DFT results

trigonal Ge2Sb2Te5(0001) with a hexagonal MoTe2(0001) overlayer was studied in r²SCAN+rVV10, where its ideal work of separation equals 0.27 J m-2, its closest atomic contact across the interface equals 3.79 Å and its interface dipole potential equals -0.01 eV.
Ag(001) on Al2SiO5(001) (andalusite structure) was studied in r²SCAN+rVV10 (remark: this method failed a lab check: a work of adhesion's change between two substrates), where its ideal work of separation equals 0.74 J m-2, its adhesion work (no more than twice the surface energy of the metal) equals 0.74 J m-2 and its Young–Dupré contact angle equals 115 °.
Within r²SCAN+rVV10, orthorhombic Ba2ZnAs2(010) with a tetragonal Sr4P2O(001) overlayer is found to have an ideal work of separation of 1.11 J m-2, a closest atomic contact across the interface of 3.15 Å and an interface dipole potential of 0.22 eV.
Within r²SCAN+rVV10, rock-salt HoN(100) with a cubic Cs2PbCl6(100) overlayer is found to have an ideal work of separation of 0.31 J m-2, a closest atomic contact across the interface of 2.97 Å and an interface dipole potential of 1.16 eV.